First-principles data

compound, space group, case, measured, theory, remark, result
orthorhombic K2O, Pnma, -, -, DFT (PBEsol), -, extinction coefficient κ (λ = 193 nm) 0.891
trigonal Tl2Te, P-3m1, ε_biax = +4.5% in the (0001) plane, -, HSE06 hybrid DFT, -, computed direct band gap 1.312 eV; half-trace of the in-plane stress tensor (compression negative) 1.153 GPa
monoclinic PtTaS2Se2, P2/m, pressurized to 8 GPa, -, rev-vdW-DF2, -, volume per atom 18.1 A^3/atom
monoclinic Hg3ZnP8, C2/m, "+1.5% equibiaxial strain in (100), other strain components zero", -, MS-PBEl, "doubtful: a control may not isolate what it is meant to, or may not be quite as described", density of electronic states g(E) within roughly 0.4 eV on either side of the Fermi level 0.156 states/eV per atom
tetragonal Ag2LiPS4, I-42m, -, -, PET-OMat-S (machine-learned potential), -, lowest q = 0 optical phonon frequency ν_opt (minus sign if imaginary) 43.79 cm-1
monoclinic VBaO3, P2_1/m, -, -, BEEF-vdW, -, volume per atom 17.7 A^3/atom
Ag2ZnSnS4, I-42m, -, "a = 5.786, c = 10.829 Å (pirquitasite, stannite type); Ag2ZnSnS4 (pirquitasite, I-4): density = 4.822 g/cm³ (X-ray density, natural mineral)", r2SCAN meta-GGA, -, lattice parameter a 5.481 Å; c lattice constant 12.18 Å; ρ 4.791 g/cc; average nearest-neighbor distance 2.410 Å
tetragonal Tl2La4O, I4/mmm, -, -, r2SCAN meta-GGA, -, density of electronic states g(E) within roughly 0.2 eV on either side of the Fermi level 0.571 states/eV per atom; Voigt–Reuss–Hill shear modulus 27.38 GPa; Hill Young's modulus E_H 71.08 GPa; C11 113.1 GPa; C12 39.42 GPa; C13 37.36 GPa
orthorhombic AlHf7C2N2, Pmm2, ε_biax = +1.5% in the (001) plane, -, LAK, -, density of electronic states g(E) within roughly 0.4 eV on either side of the Fermi level 0.436 states/eV per atom
orthorhombic HfSiO4, Cmmm, ε_biax = -1.2% in the (010) plane, -, DFT (PBEsol), -, reciprocal of the direction-averaged inverse hole effective mass 1.668 m₀; ΔE vs. the undeformed cell 7.670 meV/atom; half-trace of the in-plane stress tensor (compression negative) -9.950 GPa
monoclinic Au2Ca5, C2/c, uniaxial [010] strain of -3.6%, -, WC, -, density of electronic states g(E) within roughly 0.4 eV on either side of the Fermi level 0.813 states/eV per atom
triclinic Si6CSn4Ge, P1, pressurized to 2 GPa, -, r2SCAN meta-GGA, doubtful: the gap is so narrow that the bands may be crossed or inverted, computed direct band gap 0.073 eV